Task: estimate the DFT (r2SCAN) result for the (10$\bar{1}$0) surface plane of Ti$_{4}$GeN$_{3}$ (P6$_{3}$/mmc, #194).
Answer: surface formation energy 1.76 J/m2